DFT results

| compound | symmetry | case | functional | remark | result | experiment |
|---|---|---|---|---|---|---|
| BaCo2P4 | I4/mmm | - | DFT-r2SCAN | - | electronic DOS in a window of about ±0.4 eV centered on the Fermi energy 0.581 states/eV per atom | - |
| Nb5Si3 | I4/mcm | Au substituting for Nb (11-fold site), 10% Au | TASK | - | electronic DOS in a window of about ±0.4 eV centered on the Fermi energy 0.390 states/eV per atom | - |
| Rh2ZnSn4 | R-3m | Ga-on-Zn substitution (Ga_Zn), 1 in every 4 substituted | DFT (LDA) | - | electronic DOS in a window of about ±0.4 eV centered on the Fermi energy 0.444 states/eV per atom | - |
| Co6Al5Ge | Cmmm | Cu-on-Co substitution (Cu_Co) (14-fold site), 8.33% Cu doping | DFT-HSE06 | - | electronic DOS in a window of about ±0.4 eV centered on the Fermi energy 0.254 states/eV per atom; spin polarization P close to the Fermi level -0.93 %; net μ_spin per cell 8.495 μB; maximum atom-resolved spin moment 1.105 μB | - |
| Zr2TaSe5Te | P1 | neutral Se vacancy (site 4 of 5), 36-atom cell | r2SCAN+rVV10 | - | electronic DOS in a window of about ±0.4 eV centered on the Fermi energy 0.372 states/eV per atom | - |
| tungsten monohydride | P-3m1 | Ta-on-W substitution (Ta_W), 1 in every 18 substituted | DFT-HSE06 | - | electronic DOS in a window of about ±0.4 eV centered on the Fermi energy 0.299 states/eV per atom | - |
| HfNi2As2 | P-3m1 | Pt-on-Ni substitution (Pt_Ni), 1 in every 12 substituted | DFT-HSE06 | - | electronic DOS in a window of about ±0.4 eV centered on the Fermi energy 0.374 states/eV per atom | - |
| HfWN | P3m1 | - | r2SCAN+SOC | - | electronic DOS in a window of about ±0.4 eV centered on the Fermi energy 0.366 states/eV per atom | - |
| Ba5Pd2Bi | Fmmm | neutral Pd interstitial (Pd_i), supercell size: 32 atoms | DFT-r2SCAN | - | electronic DOS in a window of about ±0.4 eV centered on the Fermi energy 0.746 states/eV per atom | - |
| Co3NiP4 | Pm | Au-on-Co substitution (Au_Co) (site 1 of 3), 1 in every 12 substituted | r2SCAN+SOC | - | electronic DOS in a window of about ±0.4 eV centered on the Fermi energy 0.519 states/eV per atom | - |
| titanium monosilicide | C2/c | - | DFT-HSE06 | - | electronic DOS in a window of about ±0.4 eV centered on the Fermi energy 0.317 states/eV per atom; G_Hill 102.3 GPa; isotropic Young's modulus in the Voigt–Reuss–Hill (VRH) scheme 253.5 GPa; Hill-averaged Poisson ratio 0.239; polycrystalline P-wave velocity 8.303 km/s; transverse sound velocity v_t of the polycrystalline aggregate 4.861 km/s | TiSi (Pnma): Young's modulus = 214.84 GPa |
| Ta5W2VC8 | Cm | neutral W monovacancy (v_W) (site 1 of 2), supercell size: 48 atoms | DFT-PBEsol | doubtful: the average over energy may be far from the value at the Fermi level itself, and can even change the other way | electronic DOS in a window of about ±0.4 eV centered on the Fermi energy 0.345 states/eV per atom | - |
| Zr4AsN2S | P-6m2 | - | r2SCAN+SOC | - | electronic DOS in a window of about ±0.4 eV centered on the Fermi energy 0.347 states/eV per atom | - |
| ZrTi2TaGe2 | P4mm | Hf substituting for Ti, 1 in 8 | optB88-vdW | - | electronic DOS in a window of about ±0.4 eV centered on the Fermi energy 0.710 states/eV per atom | - |
| CoAl5 | P3m1 | - | GAM | - | electronic DOS in a window of about ±0.4 eV centered on the Fermi energy 0.488 states/eV per atom; spin polarization P close to the Fermi level -26.79 %; maximum atom-resolved spin moment 0.947 μB | - |
| V7Al | Cmmm | neutral Al monovacancy (v_Al), supercell size: 32 atoms | DFT-PBEsol | - | electronic DOS in a window of about ±0.4 eV centered on the Fermi energy 1.264 states/eV per atom | - |
| Nb4Sn3 | I4/mmm | neutral Nb monovacancy (V_Nb) (10-fold site), supercell size: 35 atoms | HISS | - | electronic DOS in a window of about ±0.4 eV centered on the Fermi energy 0.408 states/eV per atom | - |
| CrPtPd6 | P4/mmm | - | mBEEF | - | electronic DOS in a window of about ±0.4 eV centered on the Fermi energy 1.216 states/eV per atom; spin polarization P close to the Fermi level 39.92 %; maximum atom-resolved spin moment 3.503 μB | - |
| PtCu3 | Pm-3m | Mo-on-Pt substitution (Mo_Pt), 1 in every 8 substituted | SCAN+rVV10 | - | electronic DOS in a window of about ±0.4 eV centered on the Fermi energy 0.504 states/eV per atom | - |
| AgCu19 | P-1 | - | DFT-PBEsol | - | electronic DOS in a window of about ±0.4 eV centered on the Fermi energy 0.295 states/eV per atom | - |
| Ti2TaSb | P42/mmc | - | DFT-r2SCAN | - | electronic DOS in a window of about ±0.4 eV centered on the Fermi energy 1.214 states/eV per atom | - |
| Mg2FeO4 | Fddd | neutral O interstitial (O_i), supercell size: 28 atoms | PBEsol+SOC | - | electronic DOS in a window of about ±0.4 eV centered on the Fermi energy 0.378 states/eV per atom; net μ_spin per cell 15.99 μB; maximum atom-resolved spin moment 3.390 μB; maximum absolute local orbital moment 0.005 μB | - |
| RuTlOCl4 | - | neutral Cl monovacancy (V_Cl) in a sheet, supercell size: 28 atoms | DFT-r2SCAN | - | electronic DOS in a window of about ±0.4 eV centered on the Fermi energy 0.454 states/eV per atom | - |
| Ca2Ni3P4 | P-4m2 | Co-on-Ni substitution (Co_Ni) (site 1 of 3), 1 in every 12 substituted | DFT-PBEsol | - | electronic DOS in a window of about ±0.4 eV centered on the Fermi energy 0.519 states/eV per atom | - |